[ωB97M-V//r2SCAN+rVV10] MeNH2 adsorbed on hydroxylated monoclinic HfO2(-111), with 2.3 terminal OH and 2.3 bridging OH per nm², coverage 0.76 per nm², intact (remark: not checked against measurements): adsorption energy (negative if bound) = -1.63 eV